lanthanum aluminum ruthenium oxide LaAlRu₂O₆ (R3)
functional: GGA-PBEsol
atomic volume: 11.0 Å3/atom

lanthanum chromium ruthenium phosphide La₂CrRu₃P₄ (P4̄m2)
functional: GGA-PBEsol
spin polarization near the Fermi level: -9.61 %
largest local magnetic moment (spin contribution): 2.195 μ_B

Cu-Co compound CuCo₇ (P6̄m2)
functional: SevenNet-l3i5 (machine-learned potential)
formation enthalpy: 0.05 eV per atom

Rb₂LiAsF₆ (Fm3̄m), -1.2% uniaxial strain along [001]
functional: HSE
theoretical minimum direct energy gap: 6.264 eV
ΔE vs. the undeformed cell: 0.131 meV per atom
uniaxial stress σ (positive in tension): -0.246 GPa

C4Cl3CoO4Si (R3)
functional: HSE06+D3(BJ)
theoretical minimum direct energy gap: 5.430 eV
Voigt–Reuss–Hill shear modulus: 3.25 GPa
Young's modulus E in the Hill approximation: 8.57 GPa
elastic constant C11: 13.44 GPa
elastic constant C12: 7.56 GPa
elastic constant C13: 1.97 GPa

BaBi₄O₆Br₂ (I4/mmm)
functional: BEEF-vdW
density of states N(E) averaged over approximately EF ± 0.4 eV: 0.212 states/eV per atom

La2V2Si3 (C2/m)
functional: PET-OMat-S (machine-learned potential)
remark: without LO-TO splitting
top zone-centre optical mode: 413 cm⁻¹

C₁₄H₁₈Au₂Cl₄N₂ (C2/m), -0.75% biaxial strain in the (001) plane
functional: rVV10
hole conductivity effective mass (directional harmonic mean): 1.190 m0
ΔE vs. the undeformed cell: 0.143 meV per atom
average in-plane stress (tensile positive): -0.258 GPa

Pb₃BeSSe₃ (Cm)
functional: HSE
ρ: 6.672 g cm⁻³
mean nearest-neighbor separation: 2.508 Å
lattice parameter a: 16.34 Å
lattice parameter b: 4.015 Å
lattice parameter c: 7.158 Å
angle between the a and c axes of the conventional cell: 107.5 °

manganese iridium oxide Mn₂IrO₄ (Cmmm)
functional: v2-sregTM
largest local magnetic moment (spin contribution): 4.150 μ_B

strontium rhodium gallium oxide SrRhGaO₆ (P312)
functional: GGA-PBEsol
formation enthalpy: -1.39 eV per atom

Cs₂La₂TeSe₃ (P3m1), +3% biaxial strain in the (11-20) plane
functional: GGA-PBEsol
atomic volume: 37.8 Å3/atom